DFT results

rhombohedral Pd-Al compound PdAl [No. 166]
functional: r²SCAN
Debye temperature from elastic wave velocities: 363.1 K

monoclinic barium strontium zinc oxide (BaSrZn4O6) [No. 12]
functional: PBEsol
remark: doubtful
hole eff. mass (directional harmonic avg.): 0.960 m_0

hexagonal titanium niobium aluminum nitride (TiNbAlN) [No. 187]
functional: MS2
mean density of states in a window of roughly ±0.2 eV centred on EF: 0.440 states/eV per atom

rhombohedral BaSrAsBr [No. 160]
functional: r²SCAN
lattice constant a: 4.665 angstrom
length of lattice vector c: 22.95 angstrom
mass per unit volume: 4.374 g/cm3
mean NN distance: 3.205 angstrom
average distance between As and its 6 nearest neighbours: 3.157 angstrom